First-principles data

| crystal | case | functional | remark | energy of the ZrSe₂ conduction band minimum minus that of the polar layer [eV] | lowest conduction-band energy of ZrSe₂ referred to the vacuum on the polar-layer side of the heterostructure [eV] |
|---|---|---|---|---|---|
| heterostructure of monolayer ZrSe₂ on polar monolayer CuBiP₂Se₆ | √3×√3 on 1×1 cells, rotated by 30°, the polar layer strained to fit, the polar layer's dipole towards ZrSe2, which lies on its side with the Cu | rev-vdW-DF2 | not checked against measurements | -0.807 | -5.509 |